compound & space group & case & functional & remark & result & measured \\
\hline
ordered Ga$_{0.125}$Al$_{0.875}$As$_{0.5}$Sb$_{0.5}$ & R3m, No. 160 & tin at the antimony position (site 2 of 4), 1 out of 12 & TM & doubtful: it includes the strain energy of another functional's geometry & substitutional energy 0.72 eV & - \\
ScHfN$_{2}$ & P4/mmm, No. 123 & titanium at the hafnium position, 1 out of 8 & r²SCAN & doubtful & substitutional energy 0.28 eV & - \\
ordered Cs$_{0.5}$Rb$_{0.5}$SrSb & P4mm, No. 99 & - & PBEsol & - & bulk modulus B$_{0}$ 16 GPa & - \\
ScCu$_{5}$Ga$_{7}$ & C2, No. 5 & neutral carbon interstitial, 26-atom supercell, referenced to the pure elements & HSE06 & doubtful: it includes the strain energy of another functional's geometry & formation energy E$_{f}$ 3.22 eV & - \\
TiN$_{3}$Cl$_{3}$ & P$\bar{1}$, No. 2 & neutral chlorine-site vacancy (site 2 of 3), 28-site supercell & rVV10 & - & total spin magnetic moment of the cell 1 μB; highest spin moment of any atom 0.437 μB & - \\
zirconium monotelluride & P$\bar{6}$m2, No. 187 & vanadium at the zirconium position, 1 out of 18 & PBEsol & - & electronic density of states near the Fermi level (within about 0.4 eV) 0.353 states/eV per atom; spin polarization ratio near the Fermi energy 21.15 %; total spin magnetic moment of the cell 0.832 μB; highest spin moment of any atom 1.336 μB & - \\
AlSn$_{4}$ & Ccce, No. 68 & (001) surface, 6.6 Å thick & SevenNet-0 (machine-learned potential) & - & E$_{surf}$ 0.23 J m⁻² & - \\
Cu$_{2}$MnGeS$_{4}$ & Fmm2, No. 42 & - & PBEsol & - & unit-cell edge length a 7.533 Å; cell length b 7.534 Å; lattice constant c 10.37 Å; ρ 4.320 g/cm^3; mean NN distance 2.273 Å; mean interatomic distance between manganese and its 4 nearest neighbouring atoms 2.363 Å & Cu2MnGeS4 (orthorhombic, Pmn21): density = 4.0999 g/cm³ (X-ray density) \\
Ir$_{3}$CuAl$_{4}$ & P4/mmm, No. 123 & (110) surface, 4.2 Å thick & r²SCAN & - & E$_{surf}$ 2.05 J m⁻² & - \\
alpha-sodium monouranate & - & (100) surface, 14.2 Å thick & HISS+SOC & - & calculated lowest direct bandgap 4.261 eV & - \\
Cd$_{5}$ZnTe$_{6}$ & R3, No. 146 & antimony at the tellurium position (site 3 of 4), 1 out of 12 & B3LYP & doubtful & total spin magnetic moment of the cell 0.000 μB; highest spin moment of any atom 0.000 μB & - \\
Cd$_{6}$SSe$_{2}$Te$_{3}$ & Pmm2, No. 25 & neutral tellurium interstitial, 24-site supercell & DD-RSH-CAM & - & calculated width of the largest electronic gap close to E$_{F}$ 1.546 eV; calculated ε(lowest unoccupied) − ε(highest occupied) 1.546 eV & - \\